First-principles data

According to r2SCAN, tetragonal Zr<sub>2</sub>TiAu<sub>4</sub> [No. 139] has a total magnetic moment per atom of 0.10 μB per atom.
At the r2SCAN level, tetragonal Be<sub>2</sub>Si<sub>3</sub>C<sub>4</sub> [No. 115] shows a total magnetic moment per atom of 0.00 μB per atom.
At the PBE0 level, orthorhombic Lu<sub>2</sub>HfO<sub>5</sub> [No. 36] shows a total magnetic moment per atom of 0.00 μB per atom.
According to PBEsol, Sc2O [C2/c] has a total magnetic moment per atom of 0.00 μB per atom.
According to r²SCAN+rVV10, orthorhombic PtSnSe [No. 29] has a total magnetic moment per atom of 0.00 μB per atom.
According to r2SCAN, cubic Ca<sub>2</sub>Si [No. 225] has a total magnetic moment per atom of 0.00 μB per atom.
At the r²SCAN+U level, ilmenite-type MnTiO<sub>3</sub> shows a total magnetic moment per atom of 0.00 μB per atom.
According to r2SCAN, monoclinic NbO(PO<sub>4</sub>) [No. 9] has a total magnetic moment per atom of 0.00 μB per atom.
At the r2SCAN level, tetragonal ScTi<sub>2</sub>N<sub>3</sub> [No. 139] shows a total magnetic moment per atom of 0.00 μB per atom.
According to r²SCAN+U, cubic Tl<sub>2</sub>Ni<sub>2</sub>O<sub>7</sub> [No. 227] has a total magnetic moment per atom of 0.00 μB per atom.
According to r2SCAN, tetragonal Li<sub>2</sub>SrO [No. 129] has a total magnetic moment per atom of 0.00 μB per atom.
According to r²SCAN+rVV10, orthorhombic KNaTeS<sub>2</sub> [No. 36] has a total magnetic moment per atom of 0.00 μB per atom.
According to r2SCAN, monoclinic Ba<sub>4</sub>SrCo<sub>2</sub>N<sub>4</sub> [No. 14] has a total magnetic moment per atom of 0.36 μB per atom.
At the r2SCAN level, hexagonal RePt<sub>2</sub> [No. 194] shows a total magnetic moment per atom of 0.00 μB per atom.
At the HSE06+D3 level, K5TeSe2 [I4/m] shows a total magnetic moment per atom of 0.00 μB per atom.
According to r²SCAN+U, monoclinic Ag<sub>2</sub>Ni<sub>2</sub>Mn<sub>3</sub>FePd<sub>2</sub>(PO<sub>4</sub>)<sub>6</sub> [No. 5] has a total magnetic moment per atom of 0.00 μB per atom.